DFT results

## cinnabar-type mercury(II) selenide, (10-12) surface, Se termination above Hg, from the bulk band edges
HSE06 hybrid DFT results
electron affinity: 4.52 eV

## CuGaTeSe (space group Cc), (11-1) surface, ending in Cu over Se, from the bulk band edges
HSE06 hybrid DFT results
electron affinity: 3.90 eV